First-principles data

crystal & symmetry & case & functional & remark & result \\
\hline
Y3SbO7 & Cmcm & Sn substituting for Sb, 1 in 4 & r²SCAN & - & lattice constant a 7.408 Å; lattice constant b 10.53 Å; lattice constant c 7.468 Å; mean distance from the doped site to its 6 nearest neighbours 2.051 Å; change in volume per atom 0.257 % \\
CaMnNiP2 & I-4m2 & (100) surface, 5.7 Å film & LDA & - & net magnetic moment 0.23 μB per atom \\
rhombohedral MoB$_{2}$ & - & point defect $\mathrm{Ga_{Mo}}$, 1/8 substitution & LDA & doubtful: it includes the strain energy of another functional's geometry & substitution energy 3.40 eV \\
CuHfSc & P4/nmm, tetragonal & - & N12 & - & lowest optical phonon at the zone centre (negative if imaginary) 78.81 cm⁻¹ \\
Zn$_{6}$CdO$_{7}$ & C2, monoclinic & neutral point defect $\mathrm{V_{O}}$ (site 3 of 4), 28-atom cell, chemical potentials of the pure elements & SevenNet-0+D3(BJ) (machine-learned potential) & - & formation energy 4.52 eV \\
Ga$_{2}$Ta$_{4}$N & Pbam, orthorhombic & neutral point defect $\mathrm{V_{Ta}}$ (15-fold site), 28-atom cell, chemical potentials of the pure elements & GGA-PBEsol & - & formation energy 2.66 eV \\
BaPt2P & Fddd & - & r²SCAN+D3(BJ) & - & volume 25.8 Å³ per atom \\
CaMg4Sn3 & P4/mmm & Cd substituting for Mg, 25% Cd & HSE06 & - & density of states within about 0.4 eV of the Fermi level 0.200 states/eV per atom \\
6R-TaS$_{2}$ & R3m, rhombohedral & point defect $\mathrm{Te_{Ta}}$ (site 2 of 2), 1/8 substitution & optB88-vdW & - & density of states within about 0.4 eV of the Fermi level 0.453 states/eV per atom \\
ordered Ta$_{0.75}$Nb$_{0.25}$W & Pmmm, orthorhombic & neutral point defect $\mathrm{V_{Ta}}$ (site 2 of 2), calculated in a cell of 32 atoms & mTASK & - & density of states within about 0.4 eV of the Fermi level 0.706 states/eV per atom \\
BiSb$_{3}$Te$_{6}$ & Imm2, orthorhombic & (0 1 0)-oriented surface, film thickness 12.6 Å & r²SCAN & - & density of states within about 0.2 eV of the Fermi level 0.133 states/eV per atom \\
Mo$_{2}$Nb & I4/mmm, tetragonal & (1 1 0)-oriented surface, film thickness 6.7 Å & HISS & - & calculated band gap 0.00 eV \\
T-NbYO$_{4}$ & - & (0 0 1)-oriented surface, film thickness 13.6 Å & HSE06 & - & ionization potential 8.33 eV \\
Ga$_{2}$CuPtCa & I-4m2, tetragonal & neutral point defect $\mathrm{Ga_{Cu}}$, calculated in a cell of 25 atoms & r²SCAN & - & mean outward shift of the defect site's first shell of neighbours 0.096 Å; largest shift of a host atom 0.097 Å \\
AlPd$_{3}$Ag$_{5}$ & Imm2, orthorhombic & - & LDA & doubtful: it includes the strain energy of another functional's geometry & energy of mixing from Pd8Al and Ag8Al in the I4/mmm structure -61.82 meV/atom \\
MgCaF$_{4}$ & C2/c, monoclinic & neutral point defect $\mathrm{Cu_{i}}$, calculated in a cell of 24 atoms & HSE12s & - & calculated gap between filled and empty levels 1.156 eV; net spin moment of the cell 1 μB; largest spin moment on one atom 0.150 μB \\